Simulation summary

2D heterostructure HfSeS/SnS
functional: HSE06 with r²SCAN's spin-orbit shift
calculated E<sub>g</sub>(SnS): 2.13 eV
calculated E<sub>g</sub>(HfSeS): 1.41 eV

WSeTe on MoTeSe
functional: HSE06 with r²SCAN's spin-orbit shift
calculated E<sub>g</sub>(MoTeSe): 1.59 eV
calculated E<sub>g</sub>(WSeTe): 1.49 eV

2D heterostructure MoS<sub>2</sub>/Sb<sub>2</sub>Te<sub>2</sub>Se
functional: HSE06 with r²SCAN's spin-orbit shift
calculated E<sub>g</sub>(Sb<sub>2</sub>Te<sub>2</sub>Se): 0.762 eV
calculated E<sub>g</sub>(MoS<sub>2</sub>): 2.07 eV

YOI on ZrNCl
functional: HSE06 with r²SCAN's spin-orbit shift
calculated E<sub>g</sub>(ZrNCl): 2.88 eV
calculated E<sub>g</sub>(YOI): 4.44 eV

Bi2Te2Se on HfSSe
functional: HSE06 with r²SCAN's spin-orbit shift
calculated E<sub>g</sub>(HfSSe): 1.41 eV

2D heterostructure SnSe<sub>2</sub>/WSi<sub>2</sub>N<sub>4</sub>
functional: HSE06 with r²SCAN's spin-orbit shift
remark: unreliable, as it has next to no gap
calculated E<sub>g</sub>(WSi<sub>2</sub>N<sub>4</sub>): 2.73 eV
calculated E<sub>g</sub>(SnSe<sub>2</sub>): 1.45 eV

2D heterostructure InOBr/ZrSSe
functional: HSE06 with r²SCAN's spin-orbit shift
calculated E<sub>g</sub>(ZrSSe): 1.38 eV
calculated E<sub>g</sub>(InOBr): 3.65 eV

Bi2Te2S on In2Se3-down
functional: HSE06 with r²SCAN's spin-orbit shift
calculated E<sub>g</sub>(In<sub>2</sub>Se<sub>3</sub>-down): 1.50 eV

2D heterostructure MoSi<sub>2</sub>N<sub>4</sub>/HgI<sub>2</sub>
functional: HSE06 with r²SCAN's spin-orbit shift
calculated E<sub>g</sub>(HgI<sub>2</sub>): 2.56 eV
calculated E<sub>g</sub>(MoSi<sub>2</sub>N<sub>4</sub>): 2.40 eV

2D heterostructure InOCl/Mo<sub>0.5</sub>W<sub>0.5</sub>Te<sub>2</sub>
functional: HSE06 with r²SCAN's spin-orbit shift
calculated E<sub>g</sub>(Mo<sub>0.5</sub>W<sub>0.5</sub>Te<sub>2</sub>): 1.29 eV
calculated E<sub>g</sub>(InOCl): 4.25 eV

MoTeSe on PtTeS
functional: HSE06 with r²SCAN's spin-orbit shift
calculated E<sub>g</sub>(PtTeS): 1.23 eV
calculated E<sub>g</sub>(MoTeSe): 1.59 eV

2D heterostructure PtSeTe/WTe<sub>2</sub>
functional: HSE06 with r²SCAN's spin-orbit shift
calculated E<sub>g</sub>(WTe<sub>2</sub>): 1.14 eV
calculated E<sub>g</sub>(PtSeTe): 1.13 eV

CdCl2 on In2Se3-oct
functional: HSE06 with r²SCAN's spin-orbit shift
calculated E<sub>g</sub>(In<sub>2</sub>Se<sub>3</sub>-oct): 1.50 eV
calculated E<sub>g</sub>(CdCl<sub>2</sub>): 5.39 eV

2D heterostructure ZrSeS/MoSi<sub>2</sub>N<sub>4</sub>
functional: HSE06 with r²SCAN's spin-orbit shift
calculated E<sub>g</sub>(MoSi<sub>2</sub>N<sub>4</sub>): 2.40 eV
calculated E<sub>g</sub>(ZrSeS): 1.38 eV

PtTeS on ZrSeS
functional: HSE06 with r²SCAN's spin-orbit shift
calculated E<sub>g</sub>(ZrSeS): 1.38 eV
calculated E<sub>g</sub>(PtTeS): 1.23 eV

ZrS3 on ZrS2
functional: HSE06 with r²SCAN's spin-orbit shift
calculated E<sub>g</sub>(ZrS<sub>2</sub>): 1.98 eV
calculated E<sub>g</sub>(ZrS<sub>3</sub>): 2.01 eV

2D heterostructure SiH/GeH
functional: HSE06 with r²SCAN's spin-orbit shift
calculated E<sub>g</sub>(GeH): 1.95 eV
calculated E<sub>g</sub>(SiH): 2.91 eV

2D heterostructure GaGeTe/WSeTe
functional: HSE06 with r²SCAN's spin-orbit shift
calculated E<sub>g</sub>(WSeTe): 1.49 eV
calculated E<sub>g</sub>(GaGeTe): 1.58 eV

2D heterostructure ZrS<sub>3</sub>/WTeSe
functional: HSE06 with r²SCAN's spin-orbit shift
calculated E<sub>g</sub>(WTeSe): 1.49 eV
calculated E<sub>g</sub>(ZrS<sub>3</sub>): 2.01 eV

2D heterostructure WSeTe/HfSe<sub>2</sub>
functional: HSE06 with r²SCAN's spin-orbit shift
remark: unreliable, as it has next to no gap
calculated E<sub>g</sub>(HfSe<sub>2</sub>): 1.13 eV
calculated E<sub>g</sub>(WSeTe): 1.49 eV

2D heterostructure HfSeS/BiOBr
functional: HSE06 with r²SCAN's spin-orbit shift
calculated E<sub>g</sub>(BiOBr): 3.08 eV
calculated E<sub>g</sub>(HfSeS): 1.41 eV

ScOBr on MoSSe
functional: HSE06 with r²SCAN's spin-orbit shift
calculated E<sub>g</sub>(MoSSe): 1.94 eV
calculated E<sub>g</sub>(ScOBr): 4.83 eV

2D heterostructure MoSTe/antimonene
functional: HSE06 with r²SCAN's spin-orbit shift
calculated E<sub>g</sub>(antimonene): 1.47 eV
calculated E<sub>g</sub>(MoSTe): 1.49 eV

2D heterostructure InOBr/MoSi<sub>2</sub>N<sub>4</sub>
functional: HSE06 with r²SCAN's spin-orbit shift
calculated E<sub>g</sub>(MoSi<sub>2</sub>N<sub>4</sub>): 2.40 eV
calculated E<sub>g</sub>(InOBr): 3.65 eV